Computed values

## the reaction SiH2Cl2* → SiHCl2* + H* on Ru/Si-terminated CsCl-type RuSi(110) precovered with 14.4 Si per nm², 0.97 nm² cell
rev-vdW-DF2 results
remark: this method missed its lab check on clean surfaces' barriers; it binds differently on the clean surface
transition-state energy relative to that on the clean surface, both referenced to the gas phase: 1.75 eV

## elementary step Si<sub>2</sub>Cl<sub>6</sub>* → SiCl<sub>2</sub>SiCl<sub>3</sub>* + Cl* on the Si-terminated (110) surface of Mo<sub>3</sub>Si at a preadsorbed Si coverage of 8.9 nm⁻², simulation cell of 1.35 nm² in the surface plane
r2SCAN+rVV10//rev-vdW-DF2 results
remark: the same calculation in rev-vdW-DF2 missed its lab check on clean surfaces' barriers; the saddle is mainly another motion than the bond's breaking; it binds differently on the clean surface; the clean surface's value is doubtful
transition-state energy relative to that on the clean surface, both referenced to the gas phase: 0.63 eV

## reaction RhF6* → RhF5* + F* on Si-terminated MnP-type RhSi(011) (axes b < a < c) precovered with 10.1 F per nm², simulation cell of 1.58 nm² in the surface plane
rev-vdW-DF2 results
remark: this method missed its lab check on clean surfaces' barriers; the layer has a lower arrangement that the search missed; the saddle has no imaginary mode on a rigid slab; a structure isn't fully relaxed; the surface itself rearranges; the layer rearranges into a higher form than its reference, and a lower one may exist; may include a further rebuilding of the surface
transition-state energy relative to that on the clean surface, both referenced to the gas phase: 0.98 eV

## the reaction SiH3CH3* → SiH2CH3* + H* on Si-terminated C54-TiSi2(111) precovered with 17.6 Ti per nm², 1.36 nm² cell
r2SCAN+rVV10//rev-vdW-DF2 results
remark: the same calculation in rev-vdW-DF2 missed its lab check on clean surfaces' barriers; the program warned about an electronic state; it binds differently on the clean surface; the clean surface's value is doubtful
transition-state energy relative to that on the clean surface, both referenced to the gas phase: -1.88 eV